Computed values

Q: What does HSE give for Na₂Mg(SO₃)₂·2H₂O (P-1, triclinic)?
A: The theoretical band gap is 6.64 eV.